{"compound": "gaseous SbH2(NEt2)", "method": "PBE0-D3(BJ)", "shortest Sb–H bond distance between the central atom and a ligand [Å]": 1.711, "longest Sb-H bond length, centre to ligand [Å]": 1.726, "distance from the central Sb to the ligand N atom [Å]": 2.036, "IAO atomic charge at the Sb centre [e]": 0.56, "q_Bader(Sb), central atom [e]": 1.19}
{"compound": "gaseous SbH2(NHtBu)", "method": "PBE0-D3(BJ)", "shortest Sb–H bond distance between the central atom and a ligand [Å]": 1.712, "longest Sb-H bond length, centre to ligand [Å]": 1.724, "distance from the central Sb to the ligand N atom [Å]": 2.027, "IAO atomic charge at the Sb centre [e]": 0.58, "q_Bader(Sb), central atom [e]": 1.20}